Computed values

a-InZnO (In:Zn = 1:3), Zn atom (bonded to 4 O; 2.92 Å from the defect) at interstitial H (charge +1; as a hydroxyl; nearest metals Zn at 2.5 Å, In at 2.6 Å, Zn at 2.6 Å, Zn at 2.6 Å and Zn at 2.6 Å) | HSE06 on r2SCAN geometries (remark: such values missed their lab check; a learned potential made the glass) | ⁶⁷Zn quadrupolar coupling constant C_Q: 18.3 MHz
diamond cubic elemental silicon (Fd-3m), interstitial Mn, charge 0, spin 3/2, about C3v symmetry, nucleus: Si with 4 Si at 2.32 to 2.35 Å, 4.8 Å from the atom with the most spin | r2SCAN on HSE06 geometries (remark: the isotropic part lacks core polarization) | isotropic hyperfine constant a(²⁹Si): -9.18 MHz | ²⁹Si dipolar hyperfine coupling T (A∥ = a_iso + 2T): -1.22 MHz
SiFI3 adsorbed on Si-terminated hexagonal MoSi2(10-11) | detailed balance with unit sticking on optB88-vdW//rev-vdW-DF2 (remark: the same calculation in rev-vdW-DF2 missed its lab check on binding energies) | log10 of the desorption rate constant in s⁻¹ at 200 °C: 9.3 | log10 of the desorption rate constant in s⁻¹ at 300 °C: 10.6 | log10 of the desorption rate constant in s⁻¹ at 400 °C: 11.5
atomic Cl adsorbed on Ni/Si-terminated NiSi(111) precovered with 1.9 (Cp) per nm², surface cell area 1.54 nm² | optB88-vdW//rev-vdW-DF2 (remark: the same calculation in rev-vdW-DF2 missed its lab check on clean surfaces) | adsorbate binding energy (negative = attractive): -3.96 eV
4H-carborundum (P63mc), substitutional Fe impurity at the Si site, polytype 4H, Si h-site, defect charge -1, spin 2S = 5, no carrier-phonon scattering, N_def = 1×10²⁰ cm⁻³, orientational average | r2SCAN + T-matrix and Boltzmann transport (remark: this method missed its lab check on dopants that give free carriers; the defect's scattering is probably a little low; leaves out scattering by the defect's spin or reorientation) | lattice thermal conductivity at 300 K with defect scattering from force-constant changes only: 318 W/mK
clean m-HfO2(-111), C atom (bonded to 3 H and C; one of 2 alike) of intact adsorbed acetylacetone (enol), θ = 0.76 nm⁻² | HSE06 ΔSCF on r2SCAN+rVV10 geometries (remark: not checked against measurements; at best metastable, as a reacted form is lower) | C 1s core-level shift with respect to C bound to 3 H and one C in gas-phase acetylacetone, 1.49 Å from its non-hydrogen neighbour: -1.20 eV
V_O near the a-Al2O3/bixbyite-In2O3(001) interface, 1.9 Å into the amorphous Al2O3 from interface 2, total charge +1, reaction: H in the O vacancy → the vacancy + H on a nearby anion | r2SCAN + harmonic transition-state theory (remark: one path at one site in one model; only H's modes are counted; no tunnelling; not checked against measurements) | ratio of forward rate constants for H and D, kf(H)/kf(D), at 125 °C: 2.3 | ratio of forward rate constants for H and D, kf(H)/kf(D), at 400 °C: 1.8
amorphous SiO2 with 4.1 OH per nm², reaction O-H* + HfCl4 → O-HfCl3* + HCl at a full inhibitor layer of 1,2,4-triazole (bound by triazole + OH* → C2H2N3* + H2O; 3.4 per nm²), 1.45 nm² cell | ωB97M-V//r2SCAN+rVV10 (remark: not checked against measurements; one patch of a glass that a learned potential made; the slab has a lower form) | apparent activation energy relative to the separated reactants: 0.74 eV | reaction barrier from the adsorbed state: 2.49 eV | transition-state destabilization by the inhibitor (positive if raised), inhibited minus uninhibited surface at their respective best sites: 1.46 eV | energy change of reaction from isolated reactants to adsorbed products: 0.21 eV | net reaction energy with reactants and products at infinite separation: 0.19 eV
zinc-blende indium monophosphide, native In interstitial, charge +2, spin 1/2, about Td symmetry, nucleus: In with 4 P at 2.54 to 2.64 Å, 5.26 Å from the atom with the most spin, mean of 4 alike | hybrid DFT (HSE06) (remark: the isotropic part lacks core polarization) | smallest-magnitude principal component of the indium-115 hyperfine interaction: 345 MHz | principal ¹¹⁵In hyperfine coupling constant of intermediate magnitude: 345 MHz | largest-magnitude principal value of the ¹¹⁵In hyperfine tensor: 431 MHz
organosilicate glass (SiCOH) with two methyl groups to three Si (modelled as Si27C18O45H54), one HF molecule, at one cell's lowest site, centred 2.61 Å from the nearest atom of the undisturbed glass, closest contact H to O 1.69 Å | rev-vdW-DF2 on r2SCAN+rVV10 geometries (remark: not checked against measurements; the glass is a bond-switching model) | incorporation energy relative to the isolated gas species (negative if bound): -0.49 eV
bare Ir(111) slab, surface Ir atom (bonded to H and 9 Ir; level with the adsorbate-free surface's top heavy atom; one of 2 alike) beside reacted PH3 (split into PH2 (on Ir) and H (on Ir)), θ = 0.98 nm⁻² | r2SCAN ΔSCF on r2SCAN+rVV10 geometries (remark: its lab check passed, but had no case like this; other products may be lower) | Ir 4f7/2 core-level binding energy (CLBE, Fermi-level reference, aligned to one measured peak): 60.30 eV | Ir 4f7/2 core-level shift with respect to the substrate line: -0.51 eV | Ir 4f7/2 core-level shift excluding final-state screening, relative to the same line of the substrate: -0.50 eV | screening component of the substrate-referenced iridium 4f7/2 binding-energy shift: -0.01 eV
Cu3Au (Pm-3m), CTB on (111), biaxially stretched by 2% in the plane | LDA on r2SCAN geometries (remark: not checked against measurements) | fault energy per unit area: 48.4 mJ/m²
gaseous W(CO)5(PH3), name: pentacarbonyl(phosphine)tungsten | ωB97X-D3(BJ) | smallest tungsten–carbon internuclear separation (central atom to ligand): 2.028 Å | maximum centre-to-ligand W–C distance: 2.057 Å | W–P distance: 2.460 Å | minimum bond angle θ(C–W–C): 90 degrees | largest C–W–C bond angle: 179 degrees | smallest ∠(C–W–P): 89 degrees
interstitial O in amorphous InGaZnO4 of low density (5.53 g/cm³), at a site where it rests at charge 0 as a peroxide ion, with O bonded to Zn at 2.00 Å, In at 2.12 Å, Zn at 2.35 Å, In at 2.64 Å, and O bonded to In at 2.09 Å, Fermi level at the conduction band minimum, against ½O2 | DD-PBE0 (remark: a learned potential made the glass; not checked against measurements, and a related check on crystals missed; one site in one model) | E^f (q = 0): 1.10 eV | E^f (q = -2): -2.92 eV
AlSb (aluminium antimonide) (F-43m), substitutional H impurity at the Sb site, q = -2, H displaced from the lattice site on relaxation, similar to a vacancy–interstitial complex | r2SCAN + T-matrix (remark: not checked against measurements; the defect's scattering is probably a little low; a weak resonance can come from the cell's size; rough, as an atom is too loosely held to be harmonic) | resonance frequency for phonon scattering: 0.84 THz
gaseous SiH3(NMe2), name: (dimethylamino)silane | ωB97X-D3(BJ) | smallest silicon–hydrogen internuclear separation (central atom to ligand): 1.486 Å | maximum centre-to-ligand Si–H distance: 1.497 Å | Si–N distance: 1.718 Å | minimum bond angle θ(H–Si–H): 107 degrees | largest H–Si–H bond angle: 111 degrees | smallest ∠(H–Si–N): 108 degrees
reaction Ru(acac)(CO)* → Ru(acac)* + CO* on Ru(10-15), acac: acetylacetonate | optB88-vdW//rev-vdW-DF2 (remark: this method puts whole depositions too far uphill) | reaction energy with each species adsorbed separately: -0.06 eV
appearance of F⁺ from gaseous TiF2(NH3) under electron impact (co-products: TiF(NH3) + 2 e⁻) | PBE0-D3(BJ)//ωB97X-D3(BJ) (remark: not checked against measurements; a ground state's spin is unsure) | thermochemical threshold at 0 K: 23.94 eV
Ta(NH2)Cl2* dissociation into TaCl2* + NH2* on the nitrogen-terminated (10-11) surface of ε-TaN | r2SCAN+rVV10//rev-vdW-DF2 (remark: the same calculation in rev-vdW-DF2 missed its lab check) | forward activation barrier from the adsorbed reactant: 0.77 eV
N on B's site in free-standing monolayer h-BN | rev-vdW-DF2 (remark: the conduction band edge is a weakly bound state; such values missed their lab check) | (+/0) CTL below the CBM: 3.86 eV | (0/−) CTL below the CBM: -0.38 eV
gas-phase reaction SbMe2(NEtMe) → SbMe2 + NEtMe | a collision-limit estimate on r2SCAN-D4//PBE0-D3(BJ) (remark: not checked against measurements) | log₁₀ of the upper-bound high-pressure-limit rate coefficient in s⁻¹ at 200 °C: -1.7 | log₁₀ of the upper-bound high-pressure-limit rate coefficient in s⁻¹ at 300 °C: 2.0 | log₁₀ of the upper-bound high-pressure-limit rate coefficient in s⁻¹ at 400 °C: 4.6
β-gallium sesquioxide, interstitial C, net magnetization 1 μB (q = -1), 0 μB (q = -2) | DFT (r2SCAN) (remark: the host also self-traps holes; from an extrapolated curve; such barriers missed their lab check, and real ones can be far lower) | height of the crossing point above the initial-state minimum in the configuration coordinate diagram, hole capture at q = -2: 1.09 eV
TiN (titanium(III) nitride) (Fm-3m), under (110)[001] shear, all other stress components relaxed | DFT (r2SCAN) (remark: this method missed its lab check; in r2SCAN an instability sets in before the peak) | τ_ideal (true shear stress, first peak): 63.2 GPa | ideal-strength-to-shear-modulus ratio: 0.343
MgCp2 adsorbed on bare AlN(10-10), associative (non-dissociative) adsorption at 1.08 nm⁻² | HSE06-D3//r2SCAN+rVV10 (remark: not checked against measurements; partly dissociated, with a bond stretched by over 18%) | electronic adsorption energy ΔE_ads, exothermic negative: -3.93 eV